Calculated properties

compound; case; theory; remark; segregation energy from the fifth atomic layer to the top atomic layer (negative if favourable) [eV]
(110) diamond surface with H coverage; neutral As atom on C's site, 1.07 nm² cell; RPBE//r²SCAN+rVV10; "r2SCAN+rVV10 missed its lab check; a carrier lies partly on the slab's underside; includes a rearrangement of the surface; its electronic state is in doubt"; -4.20